DFT results

## ordered Cs0.2Rb0.8I in Immm, Se_{I} (site 1 of 3), 1 in 15
DFT (PBEsol) results
net μ_spin per cell: 1 μ_B